Compound & Symmetry & Case & Functional & Remark & Result \\
\hline
Sr2PtH4 & No. 139 & - & SCAN+rVV10 & - & average volume per atom 14.4 A^3/atom \\
YVOSe2 & C2/m & spins alternating (001) planes & DFT (r2SCAN) & - & computed energy gap 0.00 eV \\
Ta4Mo3Ir & No. 47 & - & DFT (PBEsol) & - & D(E) averaged from about 0.2 eV below to about 0.2 eV above EF 0.554 states/eV per atom; Voigt–Reuss–Hill shear modulus 106.1 GPa; E_Hill 280.3 GPa; Poisson's ratio (Hill) 0.321; polycrystalline longitudinal sound velocity 5.103 km s⁻¹; aggregate shear-wave velocity VS 2.622 km s⁻¹ \\
AlCo3 & No. 221 & - & PBEsol+DMFT & - & largest paramagnetic-state d-shell local moment at long times 0.560 μ_B; largest instantaneous d-electron local moment 1.504 μ_B; mass enhancement factor 1.972 \\
MgHg2ZnTe4 & R3m & R3m order with 10% unlike pairs & PET-MAD-S 1.6+D3(BJ) (machine-learned potential) & - & total energy with respect to the R3m configuration with 40% unlike-atom pairs 0.128 meV atom⁻¹ \\
Ti4WMn5 & No. 123 & - & DFT (r2SCAN) & doubtful & C13 72.02 GPa; C33 285.1 GPa; C44 68.94 GPa; max. atomic spin moment ms 2.211 μ_B; Poisson's ratio (Hill) 0.264; polycrystalline longitudinal sound velocity 5.782 km s⁻¹ \\
SrNb2O5 & No. 65 & - & DFT (PBEsol) & - & crystal density 5.993 g cm⁻³; average distance from each atom to its closest neighbor 2.093 Å; lattice parameter a 4.092 Å; cell length b 12.14 Å; lattice constant c 3.942 Å; average distance from the Nb site to its first coordination shell 1.974 Å \\
ZrRh6Al & No. 123 & +2% equibiaxial strain in (001) & DFT (r2SCAN) & - & D(E) averaged from about 0.2 eV below to about 0.2 eV above EF 0.751 states/eV per atom; ⟨σ∥⟩ (tension positive) 5.267 GPa \\